crystal & system & functional & remark & G_rel(TS2) at 25 °C (Sn–O bond rupture, isolated reactants = 0) [kJ/mol] \\
\hline
aqueous cleavage of the Sn-O bond of Sn(CH3)2(OH)-OSn(OH)2CH3 (a cluster model of a tin-oxo resist) by H2O2 (keeping its O-O bond) & 3 added explicit waters, c(etchant) = 1 mol/L, via initial addition of the new group to the metal & LC-ωPBE-D3(BJ)/SMD//B3LYP-D4 & this method missed its lab check; no saddle was found, so a constrained structure stands in for it; includes the metal's uptake of water; the metal may hold too few waters; forms with a further bridge, which can be much lower, were left out & 13.9 \\